sulfur substituted for cobalt at the Σ11 (113)[1$\bar{1}$0] symmetrical tilt grain boundary in fluorite-structured CoSi$_2$, substituting for Co 3.6 Å from the boundary plane, one solute atom per 0.94 nm² / r2SCAN (remark: not checked against measurements) / segregation energy relative to a substitutional site in bulk CoSi$_2$ (negative = favorable segregation): 0.66 eV